{"compound": "F/SiO2(0001) (α-quartz, F coverage 9.7 nm⁻²)", "system": "etch step (*O)2SiF2 + HCl(g) → (*O)SiClF2 + *OH (HCl breaking the Si-O back bond), 1.44 nm² supercell", "method": "transition-state theory on RPBE//r2SCAN+rVV10", "remark": "r2SCAN+rVV10 missed its lab check on barriers", "log10 of the reaction rate per free site in s⁻¹ from the gas phase at 1 Torr and 25 °C": -26.6, "log10 of the reaction rate per free site in s⁻¹ from the gas phase at 1 Torr and 250 °C": -14.2, "log10 of the reaction rate per free site in s⁻¹ from the gas phase at 1 Torr and 600 °C": -7.5}
{"compound": "bare Si(111)-(2×2) surface with adatoms", "system": "reaction SiH3CH3(g) → SiH2CH3* + H* (dissociative adsorption; SiH2CH3 goes to the Si rest atom and H to the Si adatom) at an adatom and the nearest rest atom (bare Si and bare Si), surface cell area 1.54 nm²", "method": "transition-state theory on rev-vdW-DF2//r2SCAN+rVV10", "remark": "r2SCAN+rVV10 missed its lab check on barriers", "log10 of the reaction rate per free site in s⁻¹ from the gas at 1 Torr and 400 °C": -1.1, "log10 of the reaction rate per free site in s⁻¹ from the gas at 1 Torr and 600 °C": -0.3, "log10 of the reaction rate per free site in s⁻¹ from the gas at 1 Torr and 800 °C": 0.3, "log10 of the reaction rate per free site in s⁻¹ from the gas at 1 Torr and 1000 °C": 0.7, "base-10 logarithm of the rate constant (s⁻¹) at 400 °C, with the adsorbed state as the initial state": 6.3, "base-10 logarithm of the rate constant (s⁻¹) at 600 °C, with the adsorbed state as the initial state": 7.5}